First-principles data

## tetragonal Nb19ZrBa8O36 in P4/mmm, #123
r²SCAN results
bulk elastic modulus: 193 GPa

## trigonal ZrGe2O6 in P-31m, #162
r²SCAN results
bulk elastic modulus: 236 GPa

## L10 CrPt in P4/mmm
r²SCAN results
bulk elastic modulus: 197 GPa

## BaCaAg3 in Cmcm
r²SCAN results
bulk elastic modulus: 37 GPa

## Y12Ni6Cd in Im-3
r²SCAN results
bulk elastic modulus: 57 GPa

## orthorhombic ScCuCsS3 in Cmcm, #63
r2SCAN+rVV10 results
bulk elastic modulus: 37 GPa

## monoclinic Mn3Cu2O8 in C2/m, #12
r²SCAN results
bulk elastic modulus: 161 GPa

## hexagonal BaSb in P-62m, #189
r²SCAN results
bulk elastic modulus: 30 GPa

## tetragonal Ga5Ta2 in P4/mbm, #127
r²SCAN results
bulk elastic modulus: 126 GPa

## tetragonal BeZnTe2 in I-42d, #122
r²SCAN results
bulk elastic modulus: 54 GPa

## gamma-CuTi
GGA-PBEsol results
bulk elastic modulus: 148 GPa

## tetragonal PdCa2O4 in I4/mmm, #139
r²SCAN results
bulk elastic modulus: 143 GPa